Calculated properties

polar orthorhombic (Pca21) ZrO2 with Y on 12.5% of the cation sites and compensating vacancies on 3.12% of the O sites, Zr28Y4O62 SQS (one configuration), (001) film strained biaxially by -2%, collective polarization reversal, o-t-o path
functional: r²SCAN+rVV10
remark: not checked against measurements; a more distorted form of the stress-free polar phase is lower; the reversed state isn't stable
barrier to reach the tetragonal phase: 1.6 meV per formula unit